{"formula": "amorphous In-Zn oxide (In:Zn = 1:2)", "case": "O atom (bonded to 1 In and 3 Zn; 3.23 Å from the defect) at an O vacancy (charge +2; the missing O was bonded to 1 In and 3 Zn; nearest metals Zn at 1.9 Å, Zn at 2.3 Å, In at 2.3 Å, Zn at 2.6 Å and Zn at 2.9 Å)", "xc": "r2SCAN", "remark": "such values missed their lab check; a learned potential made the glass", "oxygen-17 quadrupolar coupling C_Q [MHz]": 3.50, "quadrupolar asymmetry": 0.54}
{"formula": "amorphous In-Ga-Zn oxide (In:Ga:Zn = 2:1:2)", "case": "O atom (bonded to 2 In and 1 Zn; 3.29 Å from the defect) at an O vacancy holding two H (charge 0; as two H on metals; the missing O was bonded to 2 In and 1 Zn; nearest metals Zn at 2.0 Å, In at 2.1 Å, Zn at 2.9 Å, In at 3.1 Å and Zn at 3.4 Å)", "xc": "r2SCAN", "remark": "such values missed their lab check; a learned potential made the glass; includes a lasting rearrangement of the glass; the sign means little, as η is near 1", "oxygen-17 quadrupolar coupling C_Q [MHz]": -3.22, "quadrupolar asymmetry": 0.99}
{"formula": "a-In-Zn-O (cation ratio In:Zn = 5:1)", "case": "O atom (bonded to 3 In; 2.43 Å from the defect) at interstitial H (charge +1; as a hydroxyl; nearest metals Zn at 2.4 Å, In at 2.7 Å, In at 2.8 Å, In at 3.0 Å and In at 3.5 Å)", "xc": "LAK on r²SCAN geometries", "remark": "such values missed their lab check; a learned potential made the glass", "oxygen-17 quadrupolar coupling C_Q [MHz]": 2.15}
{"formula": "amorphous Ga-Zn oxide (Ga:Zn = 5:1)", "case": "O atom (bonded to 2 Ga and 1 Zn; 2.69 Å from the defect) at interstitial H (charge +1; as a hydroxyl; nearest metals Ga at 2.4 Å, Ga at 2.5 Å, Ga at 2.9 Å, Ga at 3.0 Å and Ga at 3.0 Å)", "xc": "r2SCAN", "remark": "such values missed their lab check; a learned potential made the glass", "oxygen-17 quadrupolar coupling C_Q [MHz]": 5.41, "quadrupolar asymmetry": 0.21}
{"formula": "a-In-Zn-O (cation ratio In:Zn = 1:3)", "case": "O atom (bonded to 3 In and 1 Zn at 2.07 to 2.26 Å), no defects, quench #6", "xc": "HSE06 on r²SCAN geometries", "remark": "such values missed their lab check; a learned potential made the glass", "oxygen-17 quadrupolar coupling C_Q [MHz]": -2.48}
{"formula": "amorphous In-Ga-Zn-O (In:Ga:Zn = 1:4:1)", "case": "O atom (bonded to 1 In and 2 Ga; 3.20 Å from the defect) at interstitial H (charge -1; as a hydroxyl; nearest metals Ga at 2.4 Å, In at 2.4 Å, Ga at 2.5 Å, Zn at 2.6 Å and Ga at 2.7 Å)", "xc": "LAK on r²SCAN geometries", "remark": "such values missed their lab check; a learned potential made the glass; metals trap two of the electrons, and in HSE06 such forms are almost never as stable as charge +1", "oxygen-17 quadrupolar coupling C_Q [MHz]": 5.99}
{"formula": "amorphous In-Ga-Zn oxide (In:Ga:Zn = 4:1:1)", "case": "O atom (bonded to 4 In at 2.10 to 2.17 Å), defect-free, quenched sample 5", "xc": "r2SCAN", "remark": "such values missed their lab check; a learned potential made the glass", "oxygen-17 quadrupolar coupling C_Q [MHz]": 1.51, "quadrupolar asymmetry": 0.55}
{"formula": "a-In-Ga-O (cation ratio In:Ga = 1:2)", "case": "O atom (bonded to 2 In and 2 Ga; 2.29 Å from the defect) at an O vacancy holding one H (charge -1; as H on metal; the missing O was bonded to 1 In and 3 Ga; nearest metals Ga at 1.7 Å, Ga at 1.9 Å, Ga at 2.2 Å, In at 2.5 Å and Ga at 3.4 Å)", "xc": "r2SCAN", "remark": "such values missed their lab check; a learned potential made the glass; it may ionize in a larger cell; metals trap two of the electrons, and in HSE06 such forms are almost never as stable as charge +1", "oxygen-17 quadrupolar coupling C_Q [MHz]": 2.39, "quadrupolar asymmetry": 0.85}
{"formula": "a-In-Ga-O (cation ratio In:Ga = 2:1)", "case": "O atom (bonded to 3 In and 1 Ga at 1.85 to 2.28 Å), no defects, quench #6", "xc": "HSE06 on r²SCAN geometries", "remark": "such values missed their lab check; a learned potential made the glass", "oxygen-17 quadrupolar coupling C_Q [MHz]": -3.24}
{"formula": "amorphous In-Ga-Zn-O (In:Ga:Zn = 1:3:6)", "case": "O atom (bonded to 2 Ga and 1 Zn; 2.77 Å from the defect) at an O vacancy holding one H (charge -1; as H on metal; the missing O was bonded to 4 Zn; nearest metals Zn at 1.6 Å, Zn at 1.8 Å, Zn at 1.8 Å, Zn at 2.3 Å and Zn at 3.1 Å)", "xc": "r2SCAN", "remark": "such values missed their lab check; a learned potential made the glass; metals trap two of the electrons, and in HSE06 such forms are almost never as stable as charge +1", "oxygen-17 quadrupolar coupling C_Q [MHz]": 5.48, "quadrupolar asymmetry": 0.59}
{"formula": "a-In-Ga-O (cation ratio In:Ga = 3:1)", "case": "O atom (bonded to 3 In and 1 Ga; 3.84 Å from the defect) at interstitial H (charge -1; as H on metal; nearest metals In at 1.8 Å, Ga at 2.1 Å, In at 2.7 Å, In at 2.9 Å and In at 3.3 Å)", "xc": "r2SCAN", "remark": "such values missed their lab check; a learned potential made the glass; usually not the lowest form at this charge", "oxygen-17 quadrupolar coupling C_Q [MHz]": 4.48, "quadrupolar asymmetry": 0.33}
{"formula": "amorphous In-Ga-Zn-O (In:Ga:Zn = 5:1:6)", "case": "O atom (of a hydroxyl; neighbours Zn at 1.94 Å (which has 4 O), In at 2.13 Å (3 O); H at 0.979 Å; 0.98 Å from the defect) at interstitial H (charge -1; as a hydroxyl; nearest metals Zn at 2.6 Å, In at 2.7 Å, Ga at 2.8 Å, Zn at 2.8 Å and In at 2.8 Å)", "xc": "LAK on r²SCAN geometries", "remark": "such values missed their lab check; a learned potential made the glass; it may ionize in a larger cell; metals trap two of the electrons, and in HSE06 such forms are almost never as stable as charge +1; the sign means little, as η is near 1", "oxygen-17 quadrupolar coupling C_Q [MHz]": -6.68, "quadrupolar asymmetry": 0.99}